Computed values

We ran transition-state theory on rev-vdW-DF2//r2SCAN+rVV10 on HfCl4 adsorbed on a full inhibitor layer of butylamine (bound by BuNH2 + OH* → C4H10N* + H2O; 4.2 per nm²) on a-HfO2 (6.7 OH/nm²) (1.19 nm² cell) (remark: not checked against measurements; it binds more strongly between the inhibitors; one patch of a glass that a learned potential made; rates may be too high at low temperature; with estimated vibrations) and found that its log10 of the first-order rate constant for molecular desorption in s⁻¹ at 150 °C is 12.7.
When (cyclopentadienyl)trimethoxohafnium adsorbed on a full inhibitor layer of aniline (bound by aniline → C6H6N* + ½ H2; 2.7 per nm²), less one molecule per cell, on bare W(110) (1.48 nm² cell) is calculated with transition-state theory on rev-vdW-DF2//r2SCAN+rVV10 (remark: not checked against measurements; with estimated vibrations), the log10 of the first-order rate constant for molecular desorption in s⁻¹ at 150 °C is 12.5.